According to r2SCAN, Al<sub>2</sub>BSb<sub>3</sub> [I-4m2, no. 119] (remark: without LO-TO splitting) has a top optical phonon of 508 cm-1.

According to PET-OMat-S (machine-learned potential), As<sub>2</sub>B<sub>5</sub>N<sub>2</sub>P [Cm, no. 8] has a volume of 10.1 Å³/atom.

According to r2SCAN, Nb<sub>3</sub>Ru [Fm-3m, no. 225] has a volume of 16.6 Å³/atom.

According to PBEsol, MgSc2Sn [P4/mmm] has a bulk modulus of 68 GPa.

At the AM05 level, S<sub>3</sub>Se<sub>2</sub>Zn<sub>5</sub> [R-3m, no. 166] (remark: doubtful: it includes the strain energy of another functional's geometry) shows an energy of formation of -0.43 eV/atom.

According to HSE06, O<sub>3</sub>PtSr [Imma, no. 74] (under biaxial strain of +2% in the (100) plane) has a lattice constant a of 5.403 Å, a lattice constant b of 8.019 Å, a lattice constant c of 5.814 Å, a density of 8.719 g/cm³, a mean distance to the nearest neighbour of 2.120 Å and a shortest distance from Pt to its first shell of neighbours of 2.033 Å.

At the PET-MAD-S 1.6 (machine-learned potential) level, K<sub>2</sub>SnSrTe<sub>4</sub> [I-42m, no. 121] (remark: without LO-TO splitting) shows a top optical phonon of 177 cm-1.

According to AM05, CdS<sub>2</sub>SeZn<sub>2</sub> [Cmc2<sub>1</sub>, no. 36] has an energy of formation of -0.67 eV/atom.